Simulation summary

## NH2-covered Si/Ti-terminated C54-TiSi2(131) (a < b < c setting), 1.11 nm² surface supercell
r2SCAN+rVV10//rev-vdW-DF2 results
remark: not checked against measurements; lies above a mixture of thinner and denser layers in rev-vdW-DF2
average formation energy per adsorbate at a coverage of 12.7 nm⁻², relative to gas-phase NH3 and H2: -0.42 eV

## adlayer of Cp on Si-terminated HfSi(210) (axes b < c < a), 2.14 nm² surface supercell
rev-vdW-DF2 results
remark: not checked against measurements
average formation energy per adsorbate at a coverage of 0.5 nm⁻², relative to gas-phase CH4 and H2: 4.40 eV
average formation energy per adsorbate at a coverage of 0.9 nm⁻², relative to gas-phase CH4 and H2: 4.40 eV
average formation energy per adsorbate at a coverage of 1.4 nm⁻², relative to gas-phase CH4 and H2: 4.41 eV
average formation energy per adsorbate at a coverage of 1.9 nm⁻², relative to gas-phase CH4 and H2: 4.42 eV
average formation energy per adsorbate at a coverage of 2.3 nm⁻², relative to gas-phase CH4 and H2: 4.50 eV
average formation energy per adsorbate at a coverage of 2.8 nm⁻², relative to gas-phase CH4 and H2: 4.56 eV

## SiH-covered W(110), 1.14 nm² surface supercell
rev-vdW-DF2 results
average formation energy per adsorbate at a coverage of 0.9 nm⁻², relative to gas-phase SiH4 and H2: -1.68 eV
average formation energy per adsorbate at a coverage of 2.6 nm⁻², relative to gas-phase SiH4 and H2: -1.71 eV
average formation energy per adsorbate at a coverage of 5.3 nm⁻², relative to gas-phase SiH4 and H2: -1.75 eV
average formation energy per adsorbate at a coverage of 7.9 nm⁻², relative to gas-phase SiH4 and H2: -1.71 eV
average formation energy per adsorbate at a coverage of 10.5 nm⁻², relative to gas-phase SiH4 and H2: -1.54 eV
average formation energy per adsorbate at a coverage of 12.3 nm⁻², relative to gas-phase SiH4 and H2: -1.31 eV

## NH-covered Mo(111), 1.2 nm² surface supercell
RPBE//rev-vdW-DF2 results
remark: the surface itself rearranges; at best metastable in rev-vdW-DF2
average formation energy per adsorbate at a coverage of 15.0 nm⁻², relative to gas-phase NH3 and H2: 0.08 eV

## γ-TiAl(110) (Al termination) with a CN adlayer, 1.37 nm² surface supercell
r2SCAN+rVV10//rev-vdW-DF2 results
remark: not checked against measurements; the surface itself rearranges; the slab's lower magnetic state isn't used
ΔE_f per adsorbate at θ = 4.4 nm⁻² (ref. CH4(g), NH3(g), H2(g)): 1.58 eV
ΔE_f per adsorbate at θ = 8.8 nm⁻² (ref. CH4(g), NH3(g), H2(g)): 1.67 eV

## an adlayer of Cp on Si-terminated tetragonal MoSi2(112), 1.65 nm² cell
rev-vdW-DF2 results
remark: not checked against measurements
average formation energy per adsorbate at a coverage of 0.6 nm⁻², relative to gas-phase CH4 and H2: 5.01 eV
average formation energy per adsorbate at a coverage of 1.2 nm⁻², relative to gas-phase CH4 and H2: 5.01 eV
average formation energy per adsorbate at a coverage of 1.8 nm⁻², relative to gas-phase CH4 and H2: 5.12 eV
average formation energy per adsorbate at a coverage of 2.4 nm⁻², relative to gas-phase CH4 and H2: 5.14 eV
average formation energy per adsorbate at a coverage of 3.0 nm⁻², relative to gas-phase CH4 and H2: 5.15 eV
average formation energy per adsorbate at a coverage of 3.6 nm⁻², relative to gas-phase CH4 and H2: 5.19 eV

## an adlayer of atomic N on Si-terminated TaSi2(10-12), 1.53 nm² cell
optB88-vdW//rev-vdW-DF2 results
remark: not checked against measurements; the surface itself rearranges; may be far too high, as forms that rebuild the surface were set aside
average formation energy per adsorbate with respect to N2 gas, 16.4 adsorbates/nm²: -0.83 eV

## Al3Sc(111) (Al/Sc termination) with a cyclopentadienyl adlayer, 1.16 nm² surface supercell
r2SCAN+rVV10//rev-vdW-DF2 results
remark: not checked against measurements; the surface itself rearranges
average formation energy per adsorbate at a coverage of 3.4 nm⁻², relative to gas-phase CH4 and H2: 5.39 eV

## CN-covered Pt(111), 1.29 nm² surface supercell
optB88-vdW//rev-vdW-DF2 results
ΔE_f per adsorbate at θ = 10.9 nm⁻² (ref. CH4(g), NH3(g), H2(g)): 3.18 eV
ΔE_f per adsorbate at θ = 14.8 nm⁻² (ref. CH4(g), NH3(g), H2(g)): 3.59 eV

## an adlayer of CHC on Al/Ir-terminated IrAl(110), 1.02 nm² cell
RPBE//rev-vdW-DF2 results
remark: not checked against measurements
average formation energy per adsorbate at a coverage of 1.0 nm⁻², relative to gas-phase CH4 and H2: 3.54 eV
average formation energy per adsorbate at a coverage of 2.0 nm⁻², relative to gas-phase CH4 and H2: 3.63 eV
average formation energy per adsorbate at a coverage of 2.9 nm⁻², relative to gas-phase CH4 and H2: 3.65 eV
average formation energy per adsorbate at a coverage of 3.9 nm⁻², relative to gas-phase CH4 and H2: 3.78 eV
average formation energy per adsorbate at a coverage of 4.9 nm⁻², relative to gas-phase CH4 and H2: 3.83 eV
average formation energy per adsorbate at a coverage of 5.9 nm⁻², relative to gas-phase CH4 and H2: 3.86 eV

## SiCl* on Si-terminated PtSi(011) (axis setting b < a < c), 1.58 nm² surface supercell
RPBE//rev-vdW-DF2 results
remark: not checked against measurements; the surface itself rearranges
ΔE_f per adsorbate at θ = 7.6 nm⁻² (ref. SiH4(g), HCl(g), H2(g)): -0.66 eV

## adlayer of atomic Si on Si-terminated TiSi(210) (axes b < c < a), 0.97 nm² surface supercell
rev-vdW-DF2 results
remark: not checked against measurements; lies above a mixture of thinner and denser layers in rev-vdW-DF2
average formation energy per adsorbate at a coverage of 4.1 nm⁻², relative to gas-phase SiH4 and H2: -0.22 eV
average formation energy per adsorbate at a coverage of 6.2 nm⁻², relative to gas-phase SiH4 and H2: -0.20 eV
average formation energy per adsorbate at a coverage of 8.2 nm⁻², relative to gas-phase SiH4 and H2: -0.19 eV
average formation energy per adsorbate at a coverage of 10.3 nm⁻², relative to gas-phase SiH4 and H2: -0.24 eV
average formation energy per adsorbate at a coverage of 12.3 nm⁻², relative to gas-phase SiH4 and H2: -0.23 eV

## an adlayer of atomic O on Si-terminated Mo3Si(110), 1.35 nm² cell
optB88-vdW//rev-vdW-DF2 results
remark: not checked against measurements
average formation energy per adsorbate with respect to O2 gas, 0.7 adsorbates/nm²: -3.15 eV

## CoSi2(110) (Co/Si termination) with a cyclopentadienyl adlayer, 1.62 nm² surface supercell
r2SCAN+rVV10//rev-vdW-DF2 results
remark: not checked against measurements
average formation energy per adsorbate at a coverage of 0.6 nm⁻², relative to gas-phase CH4 and H2: 5.53 eV
average formation energy per adsorbate at a coverage of 1.2 nm⁻², relative to gas-phase CH4 and H2: 5.38 eV
average formation energy per adsorbate at a coverage of 1.9 nm⁻², relative to gas-phase CH4 and H2: 5.31 eV
average formation energy per adsorbate at a coverage of 2.5 nm⁻², relative to gas-phase CH4 and H2: 5.46 eV
average formation energy per adsorbate at a coverage of 3.7 nm⁻², relative to gas-phase CH4 and H2: 5.99 eV
average formation energy per adsorbate at a coverage of 4.9 nm⁻², relative to gas-phase CH4 and H2: 6.31 eV

## an adlayer of SiH3 on Ni/Si-terminated NiSi(010) (axes b < a < c), 1.16 nm² cell
optB88-vdW//rev-vdW-DF2 results
remark: not checked against measurements; at best metastable in rev-vdW-DF2
average formation energy per adsorbate at a coverage of 0.9 nm⁻², relative to gas-phase SiH4 and H2: -0.80 eV
average formation energy per adsorbate at a coverage of 2.6 nm⁻², relative to gas-phase SiH4 and H2: -0.81 eV
average formation energy per adsorbate at a coverage of 6.1 nm⁻², relative to gas-phase SiH4 and H2: -0.72 eV
average formation energy per adsorbate at a coverage of 7.8 nm⁻², relative to gas-phase SiH4 and H2: -0.49 eV

## RhAl(110) slab with Al/Rh termination and an OH adsorbate layer, 1.01 nm² surface supercell
rev-vdW-DF2 results
remark: not checked against measurements; the surface itself rearranges; may be far too high, as forms that rebuild the surface were set aside
average formation energy per adsorbate at a coverage of 15.8 nm⁻², relative to gas-phase H2O and H2: -0.61 eV